Computed values

crystal	symmetry	case	functional	cleavage energy [J m-2]
boron nitride	P-6m2, #187	two-dimensional (2D) nanosheet, 4-layer	optB88-vdW	0.47